At the ωB97M-V//ωB97X-D3(BJ) level, the gas-phase ion-pair formation e⁻ + Rh(allyl)2 → Rh(allyl)⁺ + allyl⁻ + e⁻ (remark: not checked against measurements; unsure, as CCSD(T) disagrees) shows a thermochemical threshold energy at 0 K of 8.84 eV.
According to PBE0-D3(BJ)//ωB97X-D3(BJ), the gas-phase dissociative ionization e⁻ + RuCp2 → RuCp + Cp⁺ + 2 e⁻ (remark: not checked against measurements) has a thermochemical threshold energy at 0 K of 14.10 eV.
According to ωB97M-V//ωB97X-D3(BJ), the gas-phase dissociative ionization e⁻ + 2-C4F6 → CF3CC⁺ (rearranged) + CF3 + 2 e⁻ (parent molecule: hexafluoro-2-butyne) has a thermochemical threshold energy at 0 K of 15.27 eV.
According to B2GP-PLYP-D3(BJ)//ωB97X-D3(BJ), e + WBr5 → Br + WBr4+ + 2e (dissociative ionization, gas phase) (remark: not checked against measurements) has a thermochemical threshold energy at 0 K of 9.87 eV.
At the PBE0-D3(BJ)//ωB97X-D3(BJ) level, the gas-phase ion-pair formation e⁻ + AlH3(py) → AlH2(py)⁺ + H⁻ + e⁻ (py: pyridine) (remark: not checked against measurements) shows a thermochemical threshold energy at 0 K of 7.94 eV.
At the r2SCAN-D4//ωB97X-D3(BJ) level, neutral loss of OH on electron ionization of gaseous SiCl(OH)$_3$ (products: SiCl(OH)$_2$⁺ + OH + 2 e⁻) (remark: not checked against measurements) shows a thermochemical threshold energy at 0 K of 12.78 eV.
At the B2GP-PLYP-D3(BJ)//ωB97X-D3(BJ) level, dissociative electron attachment to gas-phase SiHFI$_2$ yielding F⁻ and SiHI$_2$ (remark: not checked against measurements) shows a thermochemical threshold energy at 0 K of 2.88 eV.
At the ωB97M-V//ωB97X-D3(BJ) level, InH$_3$⁻ formation by DEA to InH$_3$(py) with loss of pyridine in the gas phase (py: pyridine) (remark: not checked against measurements) shows a thermochemical threshold energy at 0 K of 0.29 eV.
According to ωB97M-V//ωB97X-D3(BJ), the gas-phase dissociative electron attachment e⁻ + HfCp2F → HfCpF + Cp⁻ (remark: not checked against measurements; spin-contaminated) has a thermochemical threshold energy at 0 K of 2.68 eV.
At the PBE0-D3(BJ)//ωB97X-D3(BJ) level, dissociative electron attachment to gas-phase OsCl yielding Cl⁻ and Os (remark: not checked against measurements; includes a large, rough spin-orbit shift) shows a thermochemical threshold energy at 0 K of 0.21 eV.
According to r2SCAN-D4//ωB97X-D3(BJ), the gas-phase dissociative ionization e⁻ + ZnH(CF3) → Zn(CF3)⁺ + H + 2 e⁻ (remark: not checked against measurements) has a thermochemical threshold energy at 0 K of 11.49 eV.
At the B2GP-PLYP-D3(BJ)//ωB97X-D3(BJ) level, the gas-phase dissociative electron attachment e⁻ + RuI2(CO)4 → RuI(CO)4 + I⁻ (remark: not checked against measurements) shows a thermochemical threshold energy at 0 K of -0.67 eV.
At the B2GP-PLYP-D3(BJ)//ωB97X-D3(BJ) level, the gas-phase dissociative electron attachment e⁻ + Co(NMe2) → Co⁻ + NMe2 (remark: not checked against measurements; a ground state's spin is unsure) shows a thermochemical threshold energy at 0 K of 0.97 eV.
At the PBE0-D3(BJ)//ωB97X-D3(BJ) level, the reaction Sc(SiH$_3$)$_3$(g) + e⁻ → Sc(SiH$_3$)$_2$(g) + SiH$_3$⁺(g) + 2e⁻ (remark: not checked against measurements; an electronic state is unsure) shows a thermochemical threshold energy at 0 K of 10.43 eV.
At the ωB97M-V//ωB97X-D3(BJ) level, the gas-phase dissociative ionization e⁻ + AlMe2I → AlMeI + CH3⁺ + 2 e⁻ (remark: not checked against measurements) shows a thermochemical threshold energy at 0 K of 13.31 eV.
According to ωB97M-V//ωB97X-D3(BJ), the gas-phase dissociative ionization e⁻ + CHF=CH → CHF + CH⁺ + 2 e⁻ (parent molecule: 2-fluorovinyl radical) (remark: not checked against measurements) has a thermochemical threshold energy at 0 K of 16.97 eV.